## isolated neutral Co–Au atom pair, lowest electronic state found, relative to the separate atoms
scalar-relativistic ωB97M-V results
remark: not checked against measurements
pair potential V(r) at r = 1.4 Å: 26.76 eV
pair potential V(r) at r = 1.5 Å: 16.78 eV
pair potential V(r) at r = 1.6 Å: 10.23 eV
pair potential V(r) at r = 1.8 Å: 2.847 eV
pair potential V(r) at r = 2 Å: -0.321 eV
pair potential V(r) at r = 2.2 Å: -1.482 eV

## Y-substituted InGaZnO4 (R3m, 25% of the Ga sublattice, 3.1×10²¹ cm⁻³), crystal with Ga and Zn in separate layers, periodic array of neutral dopants, at the undoped r2SCAN lattice, no spin-orbit coupling
HSE06 on r2SCAN geometries results
remark: not checked against measurements
ratio of free-carrier concentration in the host bands to dopant concentration: 0.00
calculated band gap of the pristine host: 2.996 eV
energy separation of filled and empty bands in the doped crystal at the calculated k-points: 3.160 eV

## a single Ru adatom on Ta(110) with Al in a quarter of its top layer
transition-state theory on r2SCAN+rVV10 results
remark: not checked against measurements; the added element's arrangement is assumed; the prefactor is assumed, and may be tenfold off
rate per path of the adatom exchange mechanism with a surface-layer atom at 25 °C: 5e-11 s⁻¹
rate per path of the adatom exchange mechanism with a surface-layer atom at 100 °C: 1.9e-06 s⁻¹
rate per path of the adatom exchange mechanism with a surface-layer atom at 250 °C: 0.33 s⁻¹
rate per path of the adatom exchange mechanism with a surface-layer atom at 400 °C: 260 s⁻¹

## gas-phase reaction ScBr3 + CH3OH → Sc(CH3O)Br2 + HBr
collision-limit rate theory on CCSD(T)//ωB97X-D3(BJ) results
remark: the same calculation in ωB97M-V missed its lab check on rates; no saddle was found, and the real rate may be far lower; the pair may be trapped as a complex
log10 of the upper-bound bimolecular rate constant in cm³/(molecule·s) at 100 °C (high-pressure limit): -10.5
log10 of the upper-bound bimolecular rate constant in cm³/(molecule·s) at 200 °C (high-pressure limit): -10.3
log10 of the upper-bound bimolecular rate constant in cm³/(molecule·s) at 300 °C (high-pressure limit): -10.1
log10 of the upper-bound bimolecular rate constant in cm³/(molecule·s) at 400 °C (high-pressure limit): -10.0

## amorphous oxide of Ga and Zn in the atomic ratio 1:5, Zn atom (neighbours O at 1.96, 1.99 and 2.02 Å; H at 1.70 Å; nearest metal Zn at 2.80 Å; 1.7 Å from the defect) at interstitial H (charge -1; as H on metal; nearest metals Zn at 1.7 Å, Zn at 1.8 Å, Zn at 2.6 Å, Zn at 3.3 Å and Zn at 3.3 Å)
r²SCAN results
remark: such values missed their lab check; a learned potential made the glass; usually not the lowest form at this charge
C_Q(⁶⁷Zn): -10.1 MHz
quadrupolar asymmetry: 0.65

## hydroxylated α-cristobalite SiO2(101) with 4.9 single silanols per nm², reaction O-Hf(C5H5)(NMe2)2* + iPrOH → O-Hf(C5H5)(NMe2)(OiPr)* + HNMe2 (co-reactant's ligand exchange; following O-H* + HfCp(NMe2)3 → O-Hf(C5H5)(NMe2)2* + HNMe2; the grafted Hf is bonded to one O of the surface), 1.63 nm² cell
r2SCAN+rVV10 results
remark: not checked against measurements; other bonds change too
reaction energy after desorption of the gaseous product, relative to the separated reactants: -0.78 eV
reaction energy from separated reactants to adsorbed products, before desorption: -1.23 eV
ΔE_des of the gaseous product: 0.45 eV

## amorphous In-Ga-Zn oxide (In:Ga:Zn = 1:3:2), O atom (neighbours Ga at 1.86 Å (which has 4 O), Ga at 1.88 Å (4 O), Ga at 1.88 Å (4 O); 2.98 Å from the defect) at an O vacancy holding one H (charge +1; as H on metal; the missing O was bonded to 1 In, 1 Ga and 1 Zn; nearest metals Zn at 1.8 Å, In at 2.2 Å, Ga at 2.7 Å, Zn at 3.3 Å and Zn at 3.7 Å)
LAK on r2SCAN geometries results
remark: such values missed their lab check; a learned potential made the glass
¹⁷O quadrupole coupling C_Q (eQV_zz/h): 5.26 MHz
quadrupolar asymmetry: 0.25

## chlorine-terminated m-HfO2(-111) with a Cl surface density of 9.2 nm⁻², reaction Hf* + 4 Cl* + 4 CH4(g) → Hf vacancy + Hf(CH3)4(g) + 4 HCl(g) at a top Hf atom (originally bonded to 4 O and 3 Cl), 1.31 nm² cell
ωB97M-V//r2SCAN+rVV10 results
remark: r2SCAN+rVV10 missed its lab check on which materials etch; includes the strain of a crowded layer; may include a rearrangement of the surface
overall reaction energy per atom removed: 10.60 eV

## sublimation 1/3 Cu3(C5ClF6N2)3(s) → CuC5ClF6N2(g) (C5ClF6N2 has SMILES FC(F)(F)c1n[n-]c(C(F)(F)F)c1Cl), molecular crystal, space group P-1, 2 formula units per primitive cell, an ordered model of a disordered crystal
PBE0-D4//rev-vdW-DF2 results
remark: the same calculation in rev-vdW-DF2 missed its lab check on differences between like compounds
ΔE_sub (static, no vibrations): 290.2 kJ/mol
subl. enthalpy (298 K, ΔE_static − 2RT approximation): 285.3 kJ/mol

## SiGe cluster model Ge(GeH3)2(SiH3)-H undergoing Ge-H oxidation by H2O2 in water, 3 further explicit waters, etchant at 1 mol/L, one-step oxidation
ωB97M-V/C-PCM//B3LYP-D4 results
remark: this method missed its lab check; B3LYP-D4 and ωB97M-V disagree, so the saddle may be misplaced; probably too high, as this functional overestimates saddles with a long O-O bond; ωB97M-V's barriers for Ge and SiGe are far above those from measured etch rates
Gibbs free energy of activation ΔG‡ at 25 °C for the greatest climb from the reactants or any previously reached minimum: 168.4 kJ/mol
log10 of the reaction rate per bond in 1/s from the Eyring equation at 25 °C with 1 M etchant: -16.7

## amorphous oxide of In and Zn in the atomic ratio 1:5, Zn atom (with a share of the trapped electrons; neighbours O at 2.04, 2.05 and 2.08 Å; nearest metal Zn at 2.70 Å; 1.51 Å from the defect) at an O vacancy (charge 0; the missing O was bonded to 4 Zn; nearest metals Zn at 1.5 Å, Zn at 1.8 Å, Zn at 2.0 Å, Zn at 2.4 Å and Zn at 3.2 Å)
r2SCAN ΔSCF results
remark: not checked against measurements; a learned potential made the glass
Zn 2p core-level binding energy shift relative to the Zn average in the defect-free film: 0.14 eV

## Pt5SiSb (P4/mmm), r2SCAN structure
LAK + Boltzmann transport with a constant mean free path results
remark: not checked against measurements
three-axis average of the transverse orbital MR at a field-mean free path product of 100 T nm: 1.2 %
three-axis average of the transverse orbital MR at a field-mean free path product of 1000 T nm: 35 %
longitudinal Lorentz-force magnetoresistance Δρ/ρ0 (three-axis mean, B × mean free path = 100 T nm): 0.46 %
longitudinal Lorentz-force magnetoresistance Δρ/ρ0 (three-axis mean, B × mean free path = 1000 T nm): 13 %

## NbCl3⁺ + O + 2e⁻ channel in electron ionization of gaseous NbOCl3
ωB97M-V//ωB97X-D3(BJ) results
remark: not checked against measurements
thermodynamic threshold (T = 0 K): 15.40 eV

## amorphous indium gallium zinc oxide with an atomic ratio of In:Ga:Zn = 2:1:1, O atom (bonded to 2 In, 1 Ga and 1 Zn; 2.66 Å from the defect) at an O vacancy (charge 0; the missing O was bonded to 1 In and 2 Ga; nearest metals Ga at 1.6 Å, Ga at 1.6 Å, In at 2.1 Å, Zn at 3.2 Å and In at 3.2 Å)
HSE06 on r2SCAN geometries results
remark: such values missed their lab check; a learned potential made the glass
¹⁷O quadrupole coupling C_Q (eQV_zz/h): -2.08 MHz

## (100)-oriented Si slab with a 2×1 reconstruction and every dimer atom singly terminated by F, recoil ejection of F from the surface, kick 25° from the outward normal at a random open azimuth to the F atom, which has 1 F-Si bond to the surface and is outermost, 1.18 nm² cell at 0 K, one trajectory after a recoil of 7.344 eV
r2SCAN molecular dynamics results
force on F at 7.65 fs (positive back toward the surface): 4.11 eV/Å
force on F at 15.52 fs (positive back toward the surface): 3.19 eV/Å
force on F at 27.09 fs (positive back toward the surface): 1.77 eV/Å
force on F at 44.11 fs (positive back toward the surface): 0.72 eV/Å

## layered hexagonal (held flat) Al0.75Sc0.25N with Gd on 2.08% of the cation sites, stress-free, one quasi-random Al35Sc12GdN48 cell
GGA-PBEsol results
remark: not checked against measurements
energy relative to the wurtzite-type (B4) structure: 85.2 meV per formula unit

## amorphous indium gallium zinc oxide with an atomic ratio of In:Ga:Zn = 4:2:3, Zn atom (bonded to 5 O at 2.00 to 2.17 Å), defect-free, quenched sample 3
r²SCAN results
remark: such values missed their lab check; a learned potential made the glass
C_Q(⁶⁷Zn): 13.5 MHz
quadrupolar asymmetry: 0.23

## a single W adatom on Mo(110) with Sn in a quarter of its top layer
transition-state theory on r2SCAN+rVV10 results
remark: not checked against measurements; the added element's arrangement is assumed; the prefactor is assumed, and may be tenfold off
rate per path of the adatom exchange mechanism with a surface-layer atom at 25 °C: 1.3e-24 s⁻¹
rate per path of the adatom exchange mechanism with a surface-layer atom at 100 °C: 2.5e-17 s⁻¹
rate per path of the adatom exchange mechanism with a surface-layer atom at 250 °C: 5e-09 s⁻¹
rate per path of the adatom exchange mechanism with a surface-layer atom at 400 °C: 0.00020 s⁻¹

## one adsorbed Rh atom at an A-type step (square microfacet) of Rh(111) with an alternating Rh–Ni step edge
transition-state theory on PBEsol results
remark: the same calculation in r2SCAN+rVV10 missed its lab check on barriers; the added element's arrangement is assumed
per-path rate constant for interlayer hopping down the step at 25 °C: 1.4 s⁻¹
per-path rate constant for interlayer hopping down the step at 100 °C: 380 s⁻¹
per-path rate constant for interlayer hopping down the step at 250 °C: 230000 s⁻¹
per-path rate constant for interlayer hopping down the step at 400 °C: 7.9e+06 s⁻¹

## tetragonal (P42/nmc) ZrO2 with Sc on 6.25% of the cation sites and compensating vacancies on 1.56% of the O sites, clamped to the polar phase's (111) plane at +3% biaxial strain, in its own lowest orientation, one quasi-random Zr30Sc2O63 cell
r²SCAN results
remark: the same calculation in r2SCAN+rVV10 missed its lab check; the tetragonal cell is distorted, and is tetragonal only on average
orientationally averaged static dielectric constant, clamped cell: 31.5
clamped out-of-plane static dielectric constant, with the fourfold axis tilted about 55° from the normal: 24.4
smallest principal component of the clamped static dielectric tensor: 19.4
intermediate principal static dielectric constant at constant strain: 27.6
highest principal component of the static clamped-strain permittivity: 47.3

## amorphous InGaZnO4, O atom (bonded to 2 In, 1 Ga and 1 Zn; 3.09 Å from the defect) at interstitial H (charge +1; as a hydroxyl; nearest metals Ga at 2.5 Å, Zn at 2.5 Å, Zn at 2.7 Å, Ga at 2.7 Å and Ga at 2.8 Å)
r²SCAN results
remark: such values missed their lab check; a learned potential made the glass; includes a lasting rearrangement of the glass
¹⁷O quadrupole coupling C_Q (eQV_zz/h): 2.41 MHz
quadrupolar asymmetry: 0.68

## In- and Ta-codoped o-Hf0.5Zr0.5O2 (Pca2₁), In at 12.5% and Ta at 12.5% of the cation sublattice, stress-free, one quasi-random Hf12Zr12In4Ta4O64 cell
r2SCAN+rVV10 results
effective CN of In: 6.5
average bond distance of In to its bonded neighbors: 2.192 Å
effective CN of Hf: 6.7
average bond distance of Hf to its bonded neighbors: 2.131 Å
effective CN of Zr: 6.7
average bond distance of Zr to its bonded neighbors: 2.142 Å

## isolated neutral Be–K atom pair, lowest electronic state found, head-on collision, by centre-of-mass energy
scalar-relativistic CCSD(T) results
remark: not checked against measurements
classical turning point at 1 eV: 2.377 Å
classical turning point at 3 eV: 1.879 Å
classical turning point at 10 eV: 1.335 Å
classical turning point at 30 eV: 1.010 Å
classical turning point at 100 eV: 0.708 Å
classical turning point at 300 eV: 0.4578 Å

## an isolated pair of neutral C and Rb atoms, lowest electronic state found, spin-unrestricted
scalar-relativistic r2SCAN results
net number of unpaired electrons at 0.4 Å: 1
net number of unpaired electrons at 0.45 Å: 1
net number of unpaired electrons at 0.5 Å: 1
net number of unpaired electrons at 0.6 Å: 1
net number of unpaired electrons at 0.7 Å: 1
net number of unpaired electrons at 0.8 Å: 1

## w-AlN:Lu with Lu at 16.7% of cation sites, (0001) film at +1% biaxial strain, one quasi-random Al40Lu8N48 cell
GGA-PBEsol results
remark: not checked against measurements
a-axis lattice parameter: 3.246 Å
c-axis length: 5.002 Å

## the second intermediate in the aqueous cleavage of the In-O bond of [In(OH)3-OSi(OH)3]⁻ (a cluster model of a silicate of In) by HF2⁻, 3 further explicit waters, etchant at 1 mol/L, a path on which the metal first binds the new group; at this point: with the bond whole and a new group other than water on the metal
ωB97M-V/SMD//B3LYP-D4 results
remark: continuum solvation is poor at so high a charge
In-O WBO (bond to leaving group): 0.34
partial charge on the central In from IAO population analysis: 1.55 e
leaving O atom charge (IAO): -1.05 e

## wurtzite zinc(II) oxide, Si–Sn complex (Si_Zn–Sn_Zn), charge +2
r²SCAN results
QTAIM charge of a single O atom 1.3 Å away from the defect centre: -1.51 e
QTAIM charge of a single O atom 1.9 Å away from the defect centre: -1.50 e
mean QTAIM charge q(O) of 2 atoms 2.7 Å from the centre of the defect: -1.28 e
mean QTAIM charge q(Zn) of 2 atoms 2.7 Å from the centre of the defect: 1.27 e
mean QTAIM charge q(Zn) of 2 atoms 2.9 Å from the centre of the defect: 1.28 e
mean QTAIM charge q(O) of 2 atoms 2.9 Å from the centre of the defect: -1.48 e

## Y,Ce-codoped polar orthorhombic (Pca2_1) Hf0.5Zr0.5O2 with Y on 12.5% and Ce on 6.25% of the cation sites and compensating vacancies on 3.12% of the O sites, stress-free, one quasi-random Hf13Zr13Y4Ce2O62 cell, single domain, axis 1 the long one and 3 along the polarization as counted from fluorite
GGA-PBEsol results
remark: not checked against measurements; the polar phase is strongly distorted; a more distorted form of the stress-free polar phase is lower
elastic constant C11: 329 GPa
elastic constant C22: 388 GPa
elastic constant C33: 383 GPa
elastic constant C23: 137 GPa
elastic constant C13: 115 GPa
elastic constant C12: 128 GPa

## second intermediate in the aqueous cleavage of the Y-O bond of YCl2(H2O)-OY(OH)2(H2O) (a cluster model of Y2O3) by H2O2 (keeping its O-O bond), 3 further explicit waters, etchant at 1 mol/L, a path on which the metal first binds the new group; at this point: with the bond whole and a new group other than water on the metal
B3LYP-D4/C-PCM results
length of the Y–O bond to the leaving group: 2.340 Å

## bare Cu(110) surface, recoil ejection of Cu from the surface, kick along the outward normal to the Cu atom, which has 7 Cu-Cu bonds to the surface and is outermost, 0.72 nm² cell at 0 K, one trajectory after a recoil of 4.723 eV
r2SCAN molecular dynamics results
maximum restoring force on the Cu atom: 1.75 eV/Å
upward displacement of the Cu atom at maximum force: 0.73 Å
θ_exit (from the surface normal, as the Cu comes clear): 0 °
lateral kinetic energy of the Cu atom as it clears the surface: 0.00 eV
instantaneous kinetic energy of the substrate atoms as the Cu breaks clear: 0.13 eV
Δr_max of the slab atoms as the ejected Cu comes clear: 0.19 Å

## lone Mg ad-atom on Co(0001)
RPBE results
shortest distance to an Co atom at the most stable adsorption site: 2.61 Å
perpendicular height over the clean surface's highest atom, in the most favorable site: 2.15 Å
Bader charge q in the most favorable site: 1.03 e
absolute value of the Hirshfeld-projected spin moment on the adatom, most stable site: 0.02 μB
energy in the hcp hollow less that in the fcc hollow: 0.022 eV

## N on O's site in amorphous In-Ga-Zn oxide (In:Ga:Zn = 3:1:1), at an O site originally bonded to In at 2.12 Å, In at 2.24 Å, In at 2.34 Å, In at 2.37 Å, Fermi level at the conduction band minimum, against ½N2 and ½O2
DD-PBE0 results
remark: a learned potential made the glass; not checked against measurements, and a related check on crystals missed; a single hole may be bound too weakly; one site in one model
defect formation energy E^f[X^q] for q = 0: 4.85 eV